Computed values

V2AgO6 in P-1, no. 2 | DFT (r2SCAN) | modulus of rigidity: 45.7 GPa | elastic modulus (E): 119 GPa | Poisson's ratio (μ): 0.30 | volumetric mass density: 4.87 g/cm³ | hydrostatic bulk modulus: 84.4 GPa | universal anisotropy factor AU: 1.4
FeMn3O8 in R-3m, no. 166 | r2SCAN+U+rVV10 | modulus of rigidity: 50.1 GPa | elastic modulus (E): 124 GPa | Poisson's ratio (μ): 0.24 | volumetric mass density: 4.65 g/cm³ | hydrostatic bulk modulus: 45.9 GPa | universal anisotropy factor AU: 12